First-principles data

Calculations on Sn3Si4Ge7 [R3m, no. 160] (R3m order with 29% unlike pairs) with GFN1-xTB (tight binding) yield a lowest optical-branch frequency at the BZ center (negative for an imaginary mode) of 24.40 cm⁻¹.
With rVV10, we obtain for HfTaS2Se2 [P-3m1] a lowest optical-branch frequency at the BZ center (negative for an imaginary mode) of 23.67 cm⁻¹.
Calculations on WMoNb2S10 [P-4m2, no. 115] with PET-OMAD-S (machine-learned potential) yield a lowest optical-branch frequency at the BZ center (negative for an imaginary mode) of -52.74 cm⁻¹.
With DFT (r2SCAN), we obtain for NbAg3S2Se2 [Cmm2, no. 35] a lowest optical-branch frequency at the BZ center (negative for an imaginary mode) of 39.09 cm⁻¹.
With SevenNet-l3i5 (machine-learned potential), we obtain for CuFe7 [Fm-3m, no. 225] a lowest optical-branch frequency at the BZ center (negative for an imaginary mode) of 101.2 cm⁻¹.
Calculations on Ga4NiRu3 [R-3m, no. 166] with SevenNet-l3i5 (machine-learned potential) yield a lowest optical-branch frequency at the BZ center (negative for an imaginary mode) of 84.67 cm⁻¹.
Calculations on Mg3BN3 [P4/mmm, no. 123] (+1.5% biaxial strain in the (100) plane) with PET-MAD-S 1.6 (machine-learned potential) yield a lowest optical-branch frequency at the BZ center (negative for an imaginary mode) of 147.6 cm⁻¹.
With EAM (force field), we obtain for Mg3Ti5 [Cmmm, no. 65] a lowest optical-branch frequency at the BZ center (negative for an imaginary mode) of 108.4 cm⁻¹.
With MACE-MPA-0 (machine-learned potential), we obtain for Ba2PbScTi2O9 [P-3m1] a lowest optical-branch frequency at the BZ center (negative for an imaginary mode) of -98.16 cm⁻¹.
Calculations on AlScSi2 [P-3m1, no. 164] with DFT (PBEsol) yield a lowest optical-branch frequency at the BZ center (negative for an imaginary mode) of 114.5 cm⁻¹.
With DFT (PBEsol), we obtain for SnCu2SbBi2 [Cm] a lowest optical-branch frequency at the BZ center (negative for an imaginary mode) of 45.03 cm⁻¹.
With DFT (PBEsol), we obtain for BiInRb2Br6 [Fm-3m, no. 225] a lowest optical-branch frequency at the BZ center (negative for an imaginary mode) of -33.18 cm⁻¹, an absorption edge at α = 10 μm⁻¹ of 1.324 eV, a spectral reflectance at 589 nm of 32.78 %, an index of refraction at 589 nm of 2.557, an extinction coefficient k at 589 nm of 1.601 and an index of refraction at 193 nm of 1.816.
Calculations on Ni7Nb [P-6m2, no. 187] with PET-OMat-S (machine-learned potential) yield a lowest optical-branch frequency at the BZ center (negative for an imaginary mode) of 116.8 cm⁻¹.
With MACE-MPA-0 (machine-learned potential), we obtain for SnMnCl6 [P312, no. 149] (remark: not the ground state) a lowest optical-branch frequency at the BZ center (negative for an imaginary mode) of 81.64 cm⁻¹.
With DFT (PBEsol), we obtain for BiBa2KO5 [Immm, no. 71] a lowest optical-branch frequency at the BZ center (negative for an imaginary mode) of -30.91 cm⁻¹, a mean clamped-ion dielectric constant of 4.337 and a mean long-wavelength refractive index of 2.083.
With MACE-MPA-0+D3(BJ) (machine-learned potential), we obtain for CrCs4S4 [I-42m, no. 121] a lowest optical-branch frequency at the BZ center (negative for an imaginary mode) of 38.74 cm⁻¹.